{"compound": "K₂NiBr₅", "space_group": "I4mm, No. 107", "system": "neutral Ni vacancy (V_Ni), 32-atom cell", "method": "PBEsol", "theoretical gap between filled and empty levels [eV]": 0.000}
{"compound": "MgSn4Te5", "space_group": "R-3m", "system": "(11-20) surface, 4.4 Å film", "method": "r²SCAN", "surface energy [J/m²]": 0.14}
{"compound": "TcPdO₄", "space_group": "P2₁/c, No. 14", "method": "SevenNet-0 (machine-learned potential)", "formation energy [eV per atom]": -1.02}
{"compound": "CsTbS₂", "space_group": "R3̄m, No. 166", "method": "TASK", "magnetic moment [μB per atom]": 1.50}
{"compound": "Hf₄AlP", "space_group": "I422, No. 97", "method": "r²SCAN+SOC", "density of states within about 0.2 eV of the Fermi level [states/eV per atom]": 0.356}
{"compound": "Sc₂ZrGa₂", "space_group": "P4/mbm, No. 127", "system": "(101) surface, 12.3 Å film", "method": "HISS", "theoretical band gap [eV]": 0.00}
{"compound": "TiAuZn2", "space_group": "F-43m", "system": "(110) surface, 11.0 Å film", "method": "BEEF-vdW", "density of states within about 0.2 eV of the Fermi level [states/eV per atom]": 0.519}
{"compound": "Sc₃Ir₂Cu", "space_group": "Cmmm, No. 65", "system": "neutral interstitial He (Heᵢ), 24-atom cell", "method": "HSE06", "density of states within about 0.4 eV of the Fermi level [states/eV per atom]": 0.376}
{"compound": "V₄W₃Cr", "space_group": "P4/mmm, No. 123", "system": "(110) surface, 8.5 Å film", "method": "r²SCAN", "mean distance to the nearest neighbour [Å]": 2.530, "distance between the film's outermost nuclei [Å]": 6.452, "shortest distance between two atoms [Å]": 2.393}
{"compound": "YPdGe₂", "space_group": "P2₁/m, No. 11", "system": "(110) surface, 8.6 Å film", "method": "HSE06", "theoretical band gap [eV]": 0.00}
{"compound": "RuZn₃", "space_group": "I4/mmm, No. 139", "system": "(100) surface, 7.4 Å film", "method": "LDA", "remark": "doubtful: it includes the strain energy of another functional's geometry", "surface energy [J/m²]": 2.38}
{"compound": "La₂Ag₃Cu₂", "space_group": "C2/m, No. 12", "system": "In at the Ag position (In_Ag) (11-fold site), 1 in 12", "method": "r²SCAN+SOC", "density of states within about 0.4 eV of the Fermi level [states/eV per atom]": 0.576}